Calculated properties

Calculations on the reaction Si-H + HCl → Si-Cl + H2 of one molecule with one Si-H bond in hydrogenated amorphous silicon carbon nitride (SiCN:H) with 39 at.% H (model composition Si<sub>36</sub>N<sub>22</sub>C<sub>28</sub>H<sub>54</sub>) (at one 1.5 Å bond picked as typical, with the attacked Si bonded to 1 H, 1 N and 2 C, and the leaving H to 1 Si, with the molecule beside it, before it reacts) with r²SCAN+rVV10 (remark: the glass is a bond-switching model) yield a Bader charge on the attacked Si atom of 2.77 e, a Bader charge of the leaving hydrogen of -0.67 e, a Bader charge of the molecule-derived Cl of -0.36 e and a Bader charge q(H) of the transferred atom of 0.32 e.